| formula | system | functional | remark | vertical transition level relative to the valence band maximum of Al0.25Ga0.75N, q = -2 → -3 [eV] | structural relaxation energy after vertical charging, q = -2 to q = -3 [eV] | vertical transition level relative to the valence band maximum of Al0.25Ga0.75N, q = -3 → -2 [eV] | structural relaxation energy after vertical charging, q = -3 to q = -2 [eV] | 1D configuration coordinate offset ΔQ, charge states -2/-3 [amu^½ Å] |
|---|---|---|---|---|---|---|---|---|
| Al vacancy near the SiO2/polar-Al0.25Ga0.75N interfaces | 3.9 Å into the Al0.25Ga0.75N from interface 2, the N face, (000-1), of Al0.25Ga0.75N against SiO2, at a site bonded to 4 N | HSE06 | one site in one model; not converged with the cell's size; an unsure charge correction; this method missed its lab check | 2.93 | 0.82 | 1.48 | 0.64 | 2.2 |